The initial uptake of tricarbonyl(cycloheptatriene)molybdenum after the inhibitor butanethiol (100 Pa; a full layer wherever it stays) on bare (100) face of TiN vs. amorphous SiO₂ with 4.1 OH per nm² (precursor gas at 10 Pa) was studied in transition-state theory on rev-vdW-DF2//r²SCAN+rVV10 (no better than guessing on published processes) (remark: this method missed its lab check on sticking probabilities; first steps on ideal surfaces, not a film's selectivity; one patch of a glass that a learned potential made; the limits are for a further step that takes 1 s or no time; the slab has a lower form; this approach missed its lab check on selectivity; uptake on SiO2 may be too low; uptake on TiN(100) may be too low), where its lower limit of log10 of the uptake rate on TiN(100) over that on SiO₂ at 150 °C equals -64.3, its lower limit of log10 of the uptake rate on TiN(100) over that on SiO₂ at 250 °C equals -52.4, its lower limit of log10 of the uptake rate on TiN(100) over that on SiO₂ at 350 °C equals -44.2, its upper limit of the base-10 logarithm of the uptake rate on TiN(100) relative to SiO₂ at 150 °C equals -62.6, its upper limit of the base-10 logarithm of the uptake rate on TiN(100) relative to SiO₂ at 250 °C equals -48.5 and its upper limit of the base-10 logarithm of the uptake rate on TiN(100) relative to SiO₂ at 350 °C equals -39.0.